Ba3GeO5 (No. 215) by r2SCAN meta-GGA => electron effective mass m* 0.41 m_0
Sr2CdP2 (Cmc21) by HSE06 hybrid DFT (remark: without LO-TO splitting) => maximum zone-center phonon frequency (no LO-TO splitting) 266 1/cm
Cs3RbAu2Sb2 (No. 6) by DFT (PBEsol) => calculated bandgap energy 1.0 eV
RbKGaF5 (No. 47) by DD-RSH-CAM => calculated minimum direct band gap 12.87 eV
SrCoO2 (P3121) by DFT (PBEsol) => net magnetic moment μ 0.8 μB per atom
2H-SiC (No. 186), -4.5% uniaxial strain along [0001], other dimensions held by r2SCAN meta-GGA => mean nearest-neighbor separation 1.840 Å, shortest C–neighbor distance in the first coordination shell 1.840 Å, distance from carbon to the furthest atom in its first coordination sphere 1.864 Å
LaGe2TaO8 (No. 82) by HSE06 hybrid DFT => calculated minimum direct band gap 5.120 eV, directionally averaged hole effective mass (harmonic mean) 1.341 m_0
HfVS4 (P2/m) by r2SCAN+D3(BJ) => formation energy from the elements -1.4 eV/atom
AlPSe4 (No. 82) by DFT-LDA => formation energy from the elements -0.3 eV/atom
SrCa2Ga4 (No. 71) by DFT (PBEsol) => electronic density of states near the Fermi level (within about 0.2 eV) 0.611 states/eV per atom, polycrystalline shear modulus in the Voigt-Reuss-Hill approximation 28.78 GPa, Young's modulus (Voigt–Reuss–Hill average) 70.57 GPa, νH 0.226, polycrystalline longitudinal sound velocity 4.415 km s⁻¹, vt (polycrystal) 2.626 km s⁻¹
Al6PAs5 (No. 115) by PET-OMat-S (machine-learned potential) => volume 23 Å³ per atom
Sc2Zr2Ag (No. 139) by MACE-MPA-0 (machine-learned potential) (remark: without LO-TO splitting) => maximum zone-center phonon frequency (no LO-TO splitting) 158 1/cm
ZnY3N (Pmmm) by HSE06 hybrid DFT => volume 22 Å³ per atom
HfZrTiS6 (No. 8) by mBEEF (remark: doubtful) => electron effective mass m* 0.84 m_0
Sr3Ga2O6 (No. 139) by PET-MAD-S 1.6+D3(BJ) (machine-learned potential) => lowest zone-center optical phonon frequency (negative if imaginary) 86.81 1/cm, κl,avg (300 K) 5.713 W/mK, lattice contribution to the thermal conductivity normal to the c axis at 300 K 6.289 W/mK, lattice contribution to the c-axis thermal conductivity at 300 K 4.563 W/mK, directionally averaged lattice thermal conductivity at 300 K without isotope scattering 5.726 W/mK
TaVPd2 (P4mm) by WC => electronic density of states near the Fermi level (within about 0.4 eV) 0.868 states/eV per atom